First-principles data

When BaPbP in P-6m2 is calculated with r2SCAN, the mean density of states in a window of roughly ±0.2 eV centred on EF is 0.348 states/eV per atom and the average band velocity magnitude at EF is 6.347 10⁵ m/s.
When hexagonal close-packed titanium is calculated with r2SCAN, the mean density of states in a window of roughly ±0.2 eV centred on EF is 0.899 states/eV per atom and the average band velocity magnitude at EF is 3.169 10⁵ m/s.